1. gaseous Ni(MeCp)H, name: hydrido(methylcyclopentadienyl)nickel: binary-encounter-Bethe (BEB) theory on G0W0 levels//ωB97X-D3(BJ) (remark: not checked against measurements) maximum of the total ionization cross section σ_ion(E) for electron collisions 18.1 Å², electron kinetic energy at the ionisation cross-section peak (E_peak) 82 eV
2. gaseous Zr(SiMe3)(OMe)3, name: trimethoxo(trimethylsilyl)zirconium: binary-encounter-Bethe (BEB) theory on Hartree-Fock orbitals with an ωB97M-V threshold (remark: not checked against measurements) maximum of the total ionization cross section σ_ion(E) for electron collisions 29.5 Å², electron kinetic energy at the ionisation cross-section peak (E_peak) 76 eV
3. gaseous Al(iPr), name: isopropylaluminium: binary-encounter-Bethe (BEB) theory on Hartree-Fock orbitals with an ωB97M-V threshold (remark: this method missed its lab check) maximum of the total ionization cross section σ_ion(E) for electron collisions 12.3 Å²
4. gaseous MoOF, name: fluorooxomolybdenum: binary-encounter-Bethe (BEB) theory on G0W0 levels//ωB97X-D3(BJ) (remark: not checked against measurements) maximum of the total ionization cross section σ_ion(E) for electron collisions 7.71 Å², electron kinetic energy at the ionisation cross-section peak (E_peak) 90 eV
5. gaseous AlMe(CF3), name: methyl(trifluoromethyl)aluminium: binary-encounter-Bethe (BEB) theory on G0W0 levels//ωB97X-D3(BJ) (remark: this method missed its lab check) maximum of the total ionization cross section σ_ion(E) for electron collisions 11.2 Å²
6. gaseous B(OH), name: hydroxoboron: binary-encounter-Bethe (BEB) theory on G0W0 levels//ωB97X-D3(BJ) (remark: this method missed its lab check) maximum of the total ionization cross section σ_ion(E) for electron collisions 3.85 Å²
7. gaseous SF4Cl, name: chlorotetrafluorosulfur: binary-encounter-Bethe (BEB) theory on G0W0 levels//ωB97X-D3(BJ) (remark: this method missed its lab check) maximum of the total ionization cross section σ_ion(E) for electron collisions 10.5 Å²
8. gaseous AsFBr2, name: dibromofluoroarsine: binary-encounter-Bethe (BEB) theory on Hartree-Fock orbitals with an ωB97M-V threshold (remark: this method missed its lab check) maximum of the total ionization cross section σ_ion(E) for electron collisions 11.5 Å²
9. gaseous AlCl(OtBu), name: (tert-butoxo)chloroaluminium: binary-encounter-Bethe (BEB) theory on G0W0 levels//ωB97X-D3(BJ) (remark: this method missed its lab check) maximum of the total ionization cross section σ_ion(E) for electron collisions 19.7 Å²
10. gaseous POI, name: iodooxophosphorus: binary-encounter-Bethe (BEB) theory on G0W0 levels//ωB97X-D3(BJ) (remark: this method missed its lab check) maximum of the total ionization cross section σ_ion(E) for electron collisions 9.90 Å²
11. gaseous CrCp(NH2), name: amido(cyclopentadienyl)chromium: binary-encounter-Bethe (BEB) theory on Hartree-Fock orbitals with an ωB97M-V threshold (remark: not checked against measurements) maximum of the total ionization cross section σ_ion(E) for electron collisions 16.7 Å², electron kinetic energy at the ionisation cross-section peak (E_peak) 77 eV
12. gaseous SiF3(NEt2), name: (diethylamino)trifluorosilane: binary-encounter-Bethe (BEB) theory on Hartree-Fock orbitals with an ωB97M-V threshold (remark: this method missed its lab check) maximum of the total ionization cross section σ_ion(E) for electron collisions 16.6 Å²
13. gaseous Cu(acac)(NMe3), name: (acetylacetonato)(trimethylamine)copper: binary-encounter-Bethe (BEB) theory on G0W0 levels//ωB97X-D3(BJ) (remark: not checked against measurements) maximum of the total ionization cross section σ_ion(E) for electron collisions 32.5 Å², electron kinetic energy at the ionisation cross-section peak (E_peak) 83 eV
14. gaseous NiOBr, name: bromooxonickel: binary-encounter-Bethe (BEB) theory on G0W0 levels//ωB97X-D3(BJ) (remark: not checked against measurements) maximum of the total ionization cross section σ_ion(E) for electron collisions 8.80 Å², electron kinetic energy at the ionisation cross-section peak (E_peak) 83 eV
15. gaseous PtCl3, name: platinum trichloride: binary-encounter-Bethe (BEB) theory on G0W0 levels//ωB97X-D3(BJ) (remark: not checked against measurements) maximum of the total ionization cross section σ_ion(E) for electron collisions 16.2 Å², electron kinetic energy at the ionisation cross-section peak (E_peak) 72 eV
16. gaseous AlCl(AsH3), name: (arsine)chloroaluminium: binary-encounter-Bethe (BEB) theory on Hartree-Fock orbitals with an ωB97M-V threshold (remark: this method missed its lab check) maximum of the total ionization cross section σ_ion(E) for electron collisions 12.1 Å²
17. gaseous WCl2Br, name: bromodichlorotungsten: binary-encounter-Bethe (BEB) theory on G0W0 levels//ωB97X-D3(BJ) (remark: not checked against measurements) maximum of the total ionization cross section σ_ion(E) for electron collisions 16.5 Å², electron kinetic energy at the ionisation cross-section peak (E_peak) 66 eV
18. gaseous WHF5, name: pentafluorohydridotungsten: binary-encounter-Bethe (BEB) theory on G0W0 levels//ωB97X-D3(BJ) (remark: not checked against measurements) maximum of the total ionization cross section σ_ion(E) for electron collisions 10.2 Å², electron kinetic energy at the ionisation cross-section peak (E_peak) 114 eV
19. gaseous PdH2, name: palladium dihydride: binary-encounter-Bethe (BEB) theory on G0W0 levels//ωB97X-D3(BJ) (remark: not checked against measurements; a species has a lower, rearranged form) maximum of the total ionization cross section σ_ion(E) for electron collisions 7.22 Å², electron kinetic energy at the ionisation cross-section peak (E_peak) 77 eV
20. gaseous CoCl2(OH), name: dichloro(hydroxo)cobalt: binary-encounter-Bethe (BEB) theory on G0W0 levels//ωB97X-D3(BJ) (remark: not checked against measurements) maximum of the total ionization cross section σ_ion(E) for electron collisions 11.5 Å², electron kinetic energy at the ionisation cross-section peak (E_peak) 85 eV
21. gaseous YMe, name: methylyttrium: binary-encounter-Bethe (BEB) theory on G0W0 levels//ωB97X-D3(BJ) (remark: not checked against measurements) maximum of the total ionization cross section σ_ion(E) for electron collisions 10.6 Å², electron kinetic energy at the ionisation cross-section peak (E_peak) 49 eV
22. gaseous CHFBrI, name: bromofluoroiodomethane: binary-encounter-Bethe (BEB) theory on Hartree-Fock orbitals with an ωB97M-V threshold (remark: this method missed its lab check) maximum of the total ionization cross section σ_ion(E) for electron collisions 11.4 Å²
23. gaseous SiH2(PMe3), name: dihydrido(trimethylphosphine)silicon: binary-encounter-Bethe (BEB) theory on G0W0 levels//ωB97X-D3(BJ) (remark: this method missed its lab check) maximum of the total ionization cross section σ_ion(E) for electron collisions 18.6 Å²
24. gaseous SbH2(NMe2), name: (dimethylamido)dihydridoantimony: binary-encounter-Bethe (BEB) theory on G0W0 levels//ωB97X-D3(BJ) (remark: this method missed its lab check) maximum of the total ionization cross section σ_ion(E) for electron collisions 14.2 Å²
25. gaseous SnMe3(SiH3), name: trimethyl(silyl)tin: binary-encounter-Bethe (BEB) theory on Hartree-Fock orbitals with an ωB97M-V threshold (remark: this method missed its lab check) maximum of the total ionization cross section σ_ion(E) for electron collisions 17.4 Å²
26. gaseous Hf(OMe)4(SMe2), name: (dimethyl sulfide)tetramethoxohafnium: binary-encounter-Bethe (BEB) theory on Hartree-Fock orbitals with an ωB97M-V threshold (remark: not checked against measurements) maximum of the total ionization cross section σ_ion(E) for electron collisions 30.2 Å², electron kinetic energy at the ionisation cross-section peak (E_peak) 81 eV
27. gaseous LaCl3(NH3), name: amminetrichlorolanthanum: binary-encounter-Bethe (BEB) theory on G0W0 levels//ωB97X-D3(BJ) (remark: not checked against measurements) maximum of the total ionization cross section σ_ion(E) for electron collisions 19.4 Å², electron kinetic energy at the ionisation cross-section peak (E_peak) 67 eV
28. gaseous RhCp(C2Me2), name: (2-butyne)(cyclopentadienyl)rhodium: binary-encounter-Bethe (BEB) theory on G0W0 levels//ωB97X-D3(BJ) (remark: not checked against measurements) maximum of the total ionization cross section σ_ion(E) for electron collisions 30.8 Å², electron kinetic energy at the ionisation cross-section peak (E_peak) 71 eV
29. gaseous OsOCl, name: chlorooxoosmium: binary-encounter-Bethe (BEB) theory on G0W0 levels//ωB97X-D3(BJ) (remark: not checked against measurements) maximum of the total ionization cross section σ_ion(E) for electron collisions 10.8 Å², electron kinetic energy at the ionisation cross-section peak (E_peak) 74 eV
30. gaseous Mg(OH)(OMe), name: hydroxo(methoxo)magnesium: binary-encounter-Bethe (BEB) theory on G0W0 levels//ωB97X-D3(BJ) (remark: this method missed its lab check) maximum of the total ionization cross section σ_ion(E) for electron collisions 9.84 Å²
31. gaseous Ge(CF3), name: (trifluoromethyl)germanium: binary-encounter-Bethe (BEB) theory on Hartree-Fock orbitals with an ωB97M-V threshold (remark: this method missed its lab check) maximum of the total ionization cross section σ_ion(E) for electron collisions 7.45 Å²
32. gaseous IrH2, name: iridium dihydride: binary-encounter-Bethe (BEB) theory on G0W0 levels//ωB97X-D3(BJ) (remark: not checked against measurements) maximum of the total ionization cross section σ_ion(E) for electron collisions 8.93 Å², electron kinetic energy at the ionisation cross-section peak (E_peak) 64 eV